* AgRaLiAs₂ [I4̄m2]: DFT-PBEsol volume 23 Å³ per atom
* SnSrF₆ [R3̄m]: DFT (r2SCAN) volume 14 Å³ per atom
* Ba6Mg2In [Fmmm]: PET-MAD-S 1.6 (machine-learned potential) volume 49 Å³ per atom
* Ni₄NdLaGe₂Sb₂ [Imma]: DFT-PBEsol volume 18 Å³ per atom
* ScHfAs [Pmm2]: SevenNet-0 (machine-learned potential) volume 20 Å³ per atom
* Cd₃ZnBe₄S₂Te₆ [Fmm2]: DFT (r2SCAN) volume 25 Å³ per atom
* Zn₄PtY₅ [P4/mmm]: DFT-PBEsol volume 22 Å³ per atom
* Al₄Pt₂Rh [R3̄m]: DFT (r2SCAN) volume 15 Å³ per atom